Computed values

Crystal & Space group & Functional & E_rel (reference: P4/mmm ordering, 33% unlike pairs) [meV per atom] \\
\hline
ordered Ba0.5Sr0.5HfO3 & Fm-3m & PBE & 3.052 \\